Calculated properties

Q: What does r2SCAN give for CdF9Mg2Tl3 (P-3m1, trigonal)?
A: The minimum Mg–F interatomic distance is 2.00 angstrom, the minimum Cd–F interatomic distance is 2.23 angstrom and the minimum Tl–F interatomic distance is 2.92 angstrom.